Relaxed structures from a DFT study of Si on Ga's site at the P core of the 30° Shockley partial in GaP (F-43m)

They can include metastable forms and reference structures, such as a clean host or a free molecule. Learned potentials proposed many of the starting structures, and made any amorphous part.

The defect in the dipole's cell (Ga287P288Si, charge -1), relaxed in r2SCAN:
576
Lattice="20.6184 -18.908 0.9328 19.5518 18.908 -0.8187 0 0 15.4207" pbc="T T T"
P 12.014 9.042 -0.345
Ga 27.65 9.823 -0.29
P 16.532 5.894 -0.176
Ga 25.445 6.685 -0.194
P 18.737 9.032 -0.154
P 25.421 9.044 -0.19
Ga 14.258 9.822 -0.223
P 14.283 12.188 -0.197
P 21.072 2.744 -0.068
Ga 16.596 3.537 -0.114
Ga 23.289 3.534 -0.092
P 23.226 5.893 -0.143
Ga 18.763 6.673 -0.143
Ga 20.965 9.814 -0.146
P 20.961 12.174 -0.112
Ga 16.525 12.97 -0.122
Ga 23.183 12.957 -0.129
P 23.206 15.317 -0.063
Ga 14.625 0.392 0.044
Ga 21.181 0.385 0.042
P 16.59 15.331 -0.039
Ga 18.832 16.132 -0.012
P 12.476 -0.453 0.132
Ga 12.592 -2.817 0.203
Ga 25.829 -2.744 0.227
P 10.453 -3.731 0.325
P 30.426 -3.448 0.388
Ga 30.408 -5.835 0.48
P 8.017 -6.736 0.614
Ga 5.857 -2.785 0.706
Ga 32.694 -2.699 0.827
P 5.91 -0.414 0.827
Ga 3.765 0.42 0.934
P 39.644 -0.408 1.063
Ga 37.441 0.397 1.119
P 32.869 -0.353 1.228
P 4.061 2.77 1.158
Ga 6.336 3.531 1.227
P 6.387 5.897 1.319
Si 9.774 -5.564 1.384
Ga 33.164 3.614 1.438
P 33.197 5.964 1.469
Ga 8.64 6.657 1.498
P 9.204 -0.719 1.629
P 10.978 2.667 1.621
P 30.953 2.892 1.607
Ga 28.761 6.737 1.609
P 28.738 9.082 1.637
Ga 10.894 9.858 1.558
Ga 13.201 3.514 1.729
P 13.157 5.882 1.656
P 26.561 5.907 1.725
Ga 15.395 6.671 1.737
P 15.382 9.035 1.718
Ga 24.289 9.804 1.747
P 17.722 2.744 1.837
P 24.407 2.749 1.839
Ga 19.945 3.527 1.848
Ga 26.617 3.545 1.776
P 19.88 5.884 1.793
Ga 22.104 6.666 1.785
P 22.07 9.021 1.778
Ga 17.618 9.818 1.772
P 17.631 12.18 1.808
P 24.23 12.152 1.803
Ga 19.863 12.968 1.828
P 28.889 -0.388 1.882
Ga 24.536 0.39 1.935
P 19.914 15.329 1.909
Ga 22.143 16.127 1.895
P 15.651 -0.402 2.026
P 22.325 -0.403 1.97
Ga 11.261 0.324 1.98
Ga 17.86 0.388 1.986
P 18.012 -16.142 2.119
Ga 20.235 -15.345 2.089
P 20.237 -3.544 2.1
Ga 15.782 -2.762 2.12
Ga 22.459 -2.76 2.105
P 20.298 -12.984 2.161
Ga 15.862 -12.176 2.216
Ga 22.529 -12.198 2.173
P 15.866 -9.822 2.235
P 22.551 -9.836 2.198
Ga 24.786 -9.054 2.243
Ga 18.085 -9.042 2.195
P 18.063 -6.684 2.175
P 24.78 -6.69 2.216
Ga 13.613 -5.908 2.207
Ga 20.286 -5.904 2.165
P 13.575 -3.553 2.204
P 26.975 -3.535 2.196
Ga 29.206 -2.707 2.238
Ga 30.941 0.634 2.24
Ga 11.406 -9.062 2.327
Ga 27.015 -5.897 2.287
Ga 9.199 -3.197 2.302
P 29.28 -9.868 2.39
P 11.388 -6.695 2.441
P 31.532 -6.668 2.442
Ga 6.876 -5.962 2.547
P 6.911 -3.615 2.595
Ga 7.262 0.362 2.622
Ga 33.784 -5.911 2.653
P 33.838 -3.548 2.736
Ga 36.103 -2.776 2.829
P 2.735 -0.41 2.866
Ga 0.538 0.401 2.921
P 36.338 -0.417 3.029
Ga 34.146 0.367 3.125
P 7.5 2.697 3.142
P 34.248 2.758 3.322
Ga 32.093 6.743 3.415
Ga 9.776 3.433 3.471
Ga 29.888 3.703 3.547
P 9.775 5.828 3.456
P 29.858 6.026 3.539
P 12.014 9.04 3.511
Ga 12.011 6.659 3.558
Ga 14.256 9.826 3.634
Ga 27.627 9.851 3.587
P 14.347 2.737 3.698
P 27.729 2.761 3.697
Ga 16.583 3.524 3.745
P 16.524 5.885 3.681
P 23.229 5.891 3.711
Ga 18.757 6.668 3.714
Ga 25.447 6.685 3.66
P 18.735 9.029 3.702
P 25.414 9.041 3.661
Ga 20.964 9.815 3.711
P 14.275 12.194 3.662
Ga 16.517 12.97 3.738
Ga 23.171 12.968 3.742
Ga 27.803 0.379 3.825
P 21.075 2.743 3.785
Ga 23.289 3.532 3.762
P 20.954 12.177 3.755
P 16.572 15.332 3.827
P 23.234 15.333 3.804
Ga 18.812 16.129 3.849
P 19.004 -0.404 3.905
P 25.607 -0.403 3.902
Ga 14.466 0.384 3.922
Ga 21.209 0.386 3.888
P 21.334 -16.139 4.011
Ga 23.573 -15.343 4.023
P 16.903 -3.55 4.046
Ga 19.115 -2.762 4.018
P 12.226 -0.422 4.027
Ga 16.904 -15.346 4.063
P 16.962 -12.982 4.127
P 23.643 -12.981 4.104
Ga 19.184 -12.195 4.095
P 19.2 -9.833 4.12
Ga 21.427 -9.05 4.121
P 14.713 -6.69 4.146
P 21.412 -6.689 4.1
Ga 16.937 -5.909 4.1
Ga 23.643 -5.909 4.128
P 23.59 -3.549 4.056
Ga 12.433 -2.773 4.131
Ga 25.819 -2.754 4.09
Ga 25.886 -12.203 4.168
P 12.531 -9.818 4.246
P 25.917 -9.835 4.184
Ga 14.751 -9.044 4.169
P 28.173 -6.668 4.24
P 30.442 -3.443 4.238
Ga 28.161 -9.047 4.29
Ga 30.413 -5.832 4.332
P 8.049 -6.708 4.439
Ga 10.264 -5.897 4.387
P 10.234 -3.521 4.377
Ga 5.908 -2.778 4.556
P 6.188 -0.416 4.63
Ga 32.732 -2.73 4.67
Ga 31.011 0.63 4.722
Ga 3.946 0.395 4.755
P 39.58 -0.409 4.936
Ga 37.381 0.399 5.003
P 4.09 2.76 5.003
P 33.061 -0.41 5.072
Ga 6.35 3.528 5.059
P 6.395 5.897 5.163
Ga 33.185 3.618 5.271
P 33.206 5.966 5.323
Ga 8.645 6.658 5.345
P 30.99 2.875 5.425
Ga 10.894 9.861 5.412
P 10.941 2.667 5.501
P 13.148 5.872 5.516
Ga 28.754 6.743 5.491
P 28.741 9.084 5.498
Ga 13.19 3.5 5.594
Ga 26.607 3.547 5.613
P 19.885 5.887 5.647
P 26.555 5.907 5.582
Ga 15.39 6.665 5.593
Ga 22.109 6.669 5.638
P 15.379 9.03 5.572
P 22.076 9.027 5.634
Ga 17.616 9.814 5.627
Ga 24.298 9.81 5.6
P 24.281 12.165 5.645
P 29.067 -0.338 5.727
P 17.727 2.745 5.689
P 24.399 2.748 5.696
Ga 19.95 3.528 5.701
P 17.627 12.176 5.664
Ga 19.856 12.967 5.689
Ga 22.138 16.135 5.741
P 15.669 -0.409 5.822
P 22.302 -0.406 5.841
Ga 17.872 0.388 5.807
Ga 24.504 0.388 5.816
P 19.912 15.329 5.76
Ga 20.224 -15.343 5.946
P 17.998 -16.141 5.977
P 20.293 -12.982 6.016
Ga 22.524 -12.192 6.029
P 18.061 -6.686 6.031
Ga 20.285 -5.906 6.02
P 13.58 -3.573 6.031
P 20.233 -3.547 5.96
P 26.998 -3.518 6.047
Ga 15.781 -2.769 5.963
Ga 22.454 -2.763 5.964
Ga 11.174 0.354 6.036
Ga 15.868 -12.175 6.068
P 15.866 -9.82 6.09
P 22.552 -9.83 6.052
Ga 18.086 -9.043 6.051
Ga 24.789 -9.047 6.099
P 24.788 -6.682 6.069
Ga 13.612 -5.932 6.096
Ga 27.026 -5.885 6.14
Ga 29.236 -2.675 6.086
P 29.281 -9.868 6.242
Ga 11.422 -9.082 6.2
P 11.412 -6.746 6.246
P 31.53 -6.666 6.299
Ga 6.947 -5.973 6.393
Ga 9.156 -2.881 6.389
Ga 33.78 -5.908 6.519
P 6.944 -3.622 6.463
P 33.825 -3.544 6.615
Ga 36.086 -2.764 6.698
P 2.764 -0.401 6.657
Ga 0.562 0.403 6.729
Ga 7.079 0.407 6.684
P 36.269 -0.401 6.927
Ga 34.059 0.426 7.047
P 7.46 2.738 7.015
P 9.153 -0.592 7.068
P 34.235 2.791 7.188
Ga 9.756 3.459 7.345
P 9.766 5.845 7.315
Ga 32.094 6.726 7.278
Ga 29.894 3.598 7.383
P 29.875 5.955 7.386
Ga 12.008 6.664 7.415
P 12.013 9.044 7.366
Ga 27.626 9.834 7.443
P 27.711 2.776 7.543
P 16.533 5.894 7.535
Ga 25.442 6.676 7.518
P 25.412 9.033 7.517
Ga 14.258 9.823 7.488
P 14.281 12.189 7.516
Ga 27.881 0.424 7.619
P 14.372 2.738 7.551
P 21.071 2.742 7.642
Ga 16.596 3.537 7.597
Ga 23.287 3.531 7.619
P 23.223 5.889 7.568
Ga 18.764 6.674 7.568
P 18.738 9.033 7.558
Ga 20.967 9.816 7.566
P 20.966 12.175 7.605
Ga 16.522 12.97 7.593
Ga 23.19 12.959 7.586
P 25.668 -0.392 7.728
P 16.587 15.332 7.674
P 23.209 15.319 7.651
Ga 18.828 16.133 7.704
P 12.47 -0.448 7.844
P 18.967 -0.401 7.768
Ga 14.625 0.39 7.757
Ga 21.18 0.384 7.752
P 21.34 -16.139 7.857
Ga 16.903 -15.343 7.924
Ga 23.58 -15.345 7.867
P 16.89 -3.546 7.903
P 23.603 -3.543 7.906
Ga 19.104 -2.759 7.875
Ga 25.831 -2.745 7.936
P 16.962 -12.98 7.983
P 23.645 -12.983 7.951
Ga 19.184 -12.194 7.952
Ga 25.89 -12.211 8.017
P 19.204 -9.833 7.973
P 25.917 -9.84 8.038
Ga 14.751 -9.05 8.032
Ga 21.43 -9.048 7.976
P 14.732 -6.693 8.019
P 21.419 -6.688 7.952
Ga 16.946 -5.907 7.963
Ga 23.649 -5.904 7.98
Ga 12.494 -2.818 7.977
P 12.533 -9.832 8.121
Ga 28.16 -9.051 8.144
P 28.169 -6.671 8.096
P 30.426 -3.447 8.098
Ga 10.322 -6.065 8.199
Ga 30.407 -5.834 8.19
P 10.346 -3.748 8.167
P 8.069 -6.734 8.295
Ga 5.866 -2.793 8.407
Ga 32.694 -2.698 8.538
P 5.908 -0.413 8.538
Ga 3.76 0.421 8.645
P 39.642 -0.406 8.775
Ga 37.44 0.398 8.83
P 32.87 -0.352 8.938
P 4.059 2.772 8.868
Ga 6.33 3.54 8.933
P 6.385 5.904 9.03
Ga 33.166 3.607 9.151
P 33.203 5.953 9.188
Ga 8.64 6.659 9.209
P 9.214 -0.605 9.331
P 10.986 2.693 9.333
P 30.954 2.889 9.319
Ga 28.763 6.739 9.323
P 28.75 9.083 9.348
Ga 10.893 9.859 9.268
Ga 13.213 3.526 9.44
P 13.161 5.89 9.367
P 26.563 5.907 9.436
Ga 15.4 6.676 9.448
P 15.385 9.039 9.429
P 17.725 2.746 9.548
P 24.408 2.75 9.55
Ga 26.618 3.546 9.488
P 19.885 5.889 9.504
Ga 22.11 6.673 9.497
P 22.082 9.031 9.489
Ga 17.622 9.821 9.483
Ga 24.305 9.815 9.456
P 17.636 12.182 9.52
P 24.302 12.172 9.493
Ga 19.868 12.969 9.543
P 28.888 -0.388 9.593
Ga 24.537 0.391 9.645
Ga 19.948 3.531 9.559
P 19.917 15.331 9.621
Ga 22.147 16.128 9.607
P 15.653 -0.403 9.736
P 22.326 -0.402 9.68
Ga 11.307 0.367 9.702
Ga 17.861 0.389 9.696
P 18.01 -16.141 9.829
Ga 20.234 -15.344 9.799
P 20.247 -3.545 9.805
Ga 15.779 -2.764 9.832
Ga 22.465 -2.759 9.813
P 20.297 -12.983 9.871
Ga 15.866 -12.182 9.925
Ga 22.528 -12.198 9.883
P 15.875 -9.829 9.944
P 22.551 -9.835 9.908
Ga 18.092 -9.046 9.904
P 18.078 -6.688 9.884
P 24.779 -6.69 9.925
Ga 20.297 -5.904 9.872
P 13.578 -3.567 9.918
P 26.975 -3.535 9.906
Ga 29.206 -2.707 9.949
Ga 24.786 -9.053 9.954
Ga 13.618 -5.932 9.963
Ga 27.015 -5.897 9.997
Ga 9.201 -2.899 10.019
Ga 30.941 0.632 9.952
P 29.279 -9.866 10.101
Ga 11.432 -9.068 10.083
P 11.412 -6.724 10.13
P 31.53 -6.667 10.153
Ga 6.972 -5.961 10.243
P 6.978 -3.608 10.281
Ga 7.218 0.385 10.345
Ga 33.782 -5.91 10.365
P 33.836 -3.547 10.448
Ga 36.1 -2.776 10.541
P 2.733 -0.409 10.579
Ga 0.536 0.402 10.632
P 36.338 -0.417 10.74
Ga 34.146 0.366 10.837
P 7.499 2.707 10.848
P 34.249 2.755 11.036
Ga 32.1 6.741 11.134
Ga 9.781 3.438 11.19
P 9.774 5.831 11.168
P 29.863 6.025 11.249
P 12.014 9.042 11.222
Ga 29.889 3.704 11.258
Ga 12.012 6.661 11.27
Ga 14.256 9.827 11.344
Ga 27.641 9.846 11.299
P 14.351 2.739 11.409
P 27.73 2.763 11.408
P 16.528 5.889 11.391
P 23.233 5.895 11.421
Ga 18.762 6.672 11.424
Ga 25.452 6.689 11.371
P 18.742 9.033 11.412
P 25.423 9.045 11.371
Ga 20.972 9.819 11.421
P 14.275 12.195 11.372
Ga 16.517 12.971 11.448
Ga 23.215 12.968 11.44
Ga 27.803 0.38 11.536
P 21.078 2.747 11.495
Ga 16.588 3.528 11.456
Ga 23.292 3.535 11.472
P 20.984 12.181 11.458
P 16.572 15.332 11.537
P 23.26 15.333 11.503
P 19.009 -0.401 11.615
P 25.608 -0.402 11.612
Ga 14.476 0.386 11.637
Ga 21.213 0.39 11.598
Ga 18.812 16.13 11.559
P 21.333 -16.138 11.722
Ga 23.573 -15.343 11.735
P 16.929 -3.552 11.741
Ga 19.131 -2.759 11.721
P 12.236 -0.421 11.743
Ga 16.904 -15.346 11.775
P 16.963 -12.982 11.84
P 23.641 -12.981 11.815
Ga 19.184 -12.194 11.807
P 19.201 -9.833 11.832
Ga 21.427 -9.049 11.832
P 21.416 -6.688 11.812
Ga 16.959 -5.911 11.811
Ga 23.645 -5.908 11.839
P 23.592 -3.548 11.766
Ga 12.446 -2.777 11.839
Ga 25.82 -2.753 11.801
Ga 25.885 -12.202 11.881
P 25.916 -9.834 11.896
Ga 14.76 -9.047 11.878
P 14.754 -6.699 11.867
P 30.44 -3.444 11.949
P 12.55 -9.832 11.981
Ga 28.16 -9.047 12.002
P 28.171 -6.668 11.951
Ga 30.411 -5.832 12.044
P 10.233 -3.532 12.015
P 8.098 -6.711 12.144
Ga 10.34 -5.941 12.11
Ga 5.943 -2.794 12.258
P 6.189 -0.426 12.348
Ga 32.73 -2.73 12.381
Ga 31.011 0.63 12.433
Ga 3.945 0.392 12.468
P 39.579 -0.408 12.646
Ga 37.38 0.4 12.714
P 4.091 2.757 12.713
P 33.06 -0.41 12.784
Ga 6.351 3.524 12.776
P 6.396 5.894 12.874
Ga 33.186 3.617 12.986
P 33.209 5.962 13.04
P 30.99 2.875 13.136
Ga 8.645 6.657 13.058
Ga 10.893 9.86 13.123
P 10.942 2.662 13.215
P 13.148 5.871 13.226
Ga 28.765 6.761 13.198
P 28.778 9.1 13.198
Ga 13.19 3.5 13.304
Ga 26.61 3.556 13.324
P 26.564 5.918 13.292
Ga 15.39 6.665 13.303
Ga 22.113 6.673 13.349
P 15.38 9.031 13.281
P 22.083 9.031 13.345
Ga 17.618 9.815 13.335
Ga 24.307 9.812 13.311
P 29.066 -0.338 13.438
P 17.731 2.748 13.399
P 24.403 2.752 13.406
Ga 19.953 3.532 13.412
P 19.888 5.89 13.357
P 17.634 12.177 13.368
P 24.307 12.168 13.359
Ga 19.865 12.967 13.388
Ga 22.15 16.132 13.443
P 15.679 -0.408 13.533
Ga 17.878 0.392 13.517
Ga 24.506 0.392 13.526
P 19.921 15.329 13.462
P 22.305 -0.403 13.551
P 17.998 -16.14 13.689
Ga 20.224 -15.342 13.658
P 20.293 -12.981 13.728
Ga 22.523 -12.191 13.741
P 18.072 -6.684 13.746
Ga 20.291 -5.903 13.733
P 13.637 -3.596 13.696
P 20.237 -3.544 13.671
Ga 15.811 -2.77 13.651
Ga 22.457 -2.76 13.675
Ga 15.869 -12.172 13.782
P 15.868 -9.819 13.807
P 22.551 -9.829 13.764
Ga 18.087 -9.042 13.764
Ga 24.788 -9.047 13.812
P 24.787 -6.682 13.782
Ga 13.545 -5.971 13.766
P 26.997 -3.517 13.759
Ga 29.234 -2.674 13.797
Ga 11.169 0.345 13.752
Ga 11.438 -8.942 13.884
Ga 27.025 -5.885 13.852
P 29.281 -9.868 13.953
P 31.529 -6.666 14.01
Ga 9.164 -2.89 14.034
P 11.351 -6.635 14.069
Ga 6.975 -5.962 14.077
Ga 33.779 -5.908 14.229
P 6.956 -3.621 14.182
P 33.825 -3.544 14.326
Ga 36.086 -2.764 14.407
P 2.765 -0.403 14.367
Ga 0.563 0.402 14.438
Ga 7.096 0.392 14.401
P 36.269 -0.401 14.637
P 7.465 2.727 14.726
P 9.164 -0.617 14.791
Ga 34.059 0.425 14.759
P 34.236 2.79 14.902
P 9.766 5.84 15.026
Ga 32.089 6.75 14.98
Ga 9.758 3.453 15.06
Ga 29.895 3.603 15.092
P 29.876 5.96 15.094
Ga 12.008 6.662 15.126
Ga 27.881 0.426 15.329
P 14.372 2.739 15.261
P 27.711 2.779 15.253
P 25.668 -0.39 15.439
P 18.968 -0.399 15.478
P 21.342 -16.14 15.567
Ga 16.903 -15.341 15.637
Ga 23.582 -15.346 15.578
P 16.893 -3.543 15.611
P 23.6 -3.542 15.619
Ga 19.105 -2.758 15.585
P 16.962 -12.978 15.697
P 23.646 -12.984 15.661
Ga 19.184 -12.193 15.665
Ga 25.891 -12.214 15.729
P 19.202 -9.831 15.687
P 25.918 -9.842 15.749
Ga 14.742 -9.037 15.743
Ga 21.429 -9.047 15.689
P 14.722 -6.683 15.699
P 21.417 -6.686 15.668
Ga 16.936 -5.905 15.666
Ga 23.648 -5.903 15.693
P 12.52 -9.805 15.801
P 28.169 -6.671 15.807
Ga 28.16 -9.051 15.855
